Computed values

## (11-2)-oriented Cu4Be surface [P2_1/m], slab: large
the study of adsorption in BEEF-vdW (on RPBE's structures) results
BEEF-vdW ensemble uncertainty in the Cl adsorption energy: 0.17 eV
BEEF-vdW uncertainty in the adsorption energy of OH: 0.34 eV
Bayesian error estimate (BEEF-vdW) for the difference in chlorine and OH adsorption energies: 0.24 eV

## (231)-oriented TaCu4 surface [I4/m], slab: large
the study of adsorption in BEEF-vdW (on RPBE's structures) results
BEEF-vdW ensemble uncertainty in the Cl adsorption energy: 0.14 eV
BEEF-vdW uncertainty in the adsorption energy of OH: 0.16 eV
Bayesian error estimate (BEEF-vdW) for the difference in chlorine and OH adsorption energies: 0.08 eV

## (11-23)-oriented Ni4AlSi3 surface [R3], slab: large
the study of adsorption in BEEF-vdW (on RPBE's structures) results
BEEF-vdW ensemble uncertainty in the Cl adsorption energy: 0.18 eV
BEEF-vdW uncertainty in the adsorption energy of OH: 0.22 eV
Bayesian error estimate (BEEF-vdW) for the difference in chlorine and OH adsorption energies: 0.12 eV

## IrZn2Al4 [Cmcm], (111) surface, slab: large
the study of adsorption in BEEF-vdW (on RPBE's structures) results
BEEF-vdW ensemble uncertainty in the Cl adsorption energy: 0.16 eV
BEEF-vdW uncertainty in the adsorption energy of OH: 0.22 eV
Bayesian error estimate (BEEF-vdW) for the difference in chlorine and OH adsorption energies: 0.14 eV

## (105)-oriented Zn2Al surface [I4/mmm], slab: large
the study of adsorption in BEEF-vdW (on RPBE's structures) results
BEEF-vdW ensemble uncertainty in the Cl adsorption energy: 0.15 eV
BEEF-vdW uncertainty in the adsorption energy of OH: 0.25 eV
Bayesian error estimate (BEEF-vdW) for the difference in chlorine and OH adsorption energies: 0.16 eV

## (11-21)-oriented Ti2MoB6 surface [P6/mmm], slab: large
the study of adsorption in BEEF-vdW (on RPBE's structures) results
BEEF-vdW ensemble uncertainty in the Cl adsorption energy: 0.13 eV
BEEF-vdW uncertainty in the adsorption energy of OH: 0.20 eV
Bayesian error estimate (BEEF-vdW) for the difference in chlorine and OH adsorption energies: 0.12 eV

## (21-31)-oriented Ni4Al3Si surface [R3], slab: large
the study of adsorption in BEEF-vdW (on RPBE's structures) results
BEEF-vdW ensemble uncertainty in the Cl adsorption energy: 0.13 eV
BEEF-vdW uncertainty in the adsorption energy of OH: 0.26 eV
Bayesian error estimate (BEEF-vdW) for the difference in chlorine and OH adsorption energies: 0.17 eV

## (112)-oriented Mg8AlSi7As16 surface [P-4], slab: large
the study of adsorption in BEEF-vdW (on RPBE's structures) results
BEEF-vdW ensemble uncertainty in the Cl adsorption energy: 0.37 eV

## (110)-oriented C15 HfZn2 surface, slab: large
the study of adsorption in BEEF-vdW (on RPBE's structures) results
BEEF-vdW ensemble uncertainty in the Cl adsorption energy: 0.17 eV
BEEF-vdW uncertainty in the adsorption energy of OH: 0.26 eV
Bayesian error estimate (BEEF-vdW) for the difference in chlorine and OH adsorption energies: 0.11 eV